DFT results

1. Si$_4$TiZr (F222), (1 1 0) face, 6.4 Å thin film: DFT (PBE) surface energy γ 1.95 J m-2